Formula; Space group; Case; Method; Remark; Configurational energy (P4̄m2 ordering taken as zero) [meV/atom]
ordered AlP₀.₅As₀.₅; R3m; -; GGA-PBEsol; -; 1.456
ordered In₀.₅Ga₀.₅Sb; F4̄3m; -; LDA; -; 6.573
ordered ZnS₀.₅Se₀.₅; Ima2; -; GGA-PBE; -; 1.242
AlGaAs2; F-43m; -; MACE-MPA-0 (machine-learned potential); -; 0.797
Al2AsSb; R3m; -; WC; doubtful: it includes the strain energy of another functional's geometry; 6.094
ordered Sn₀.₂₅Ge₀.₇₅; C2/m; -; GFN1-xTB (tight binding); -; -23.11
HgCdTe2; F-43m; -; Stillinger-Weber (force field); -; 0.013
ordered Al₀.₅Ga₀.₅P; R3m; -; r²SCAN; doubtful: it includes the strain energy of another functional's geometry; -0.623
GaBP₂; I2₁2₁2₁; -; WC; doubtful: it includes the strain energy of another functional's geometry; -53.59
ordered In₀.₂₅Ga₀.₇₅Sb; I4̄2m; ordered I4̄2m structure; GGA-PBEsol; -; -1.845
GaAlN2; R3m; -; PET-OMAD-S (machine-learned potential); -; 3.668
ordered Al₀.₅In₀.₅Sb; F4̄3m; -; LDA; -; 6.052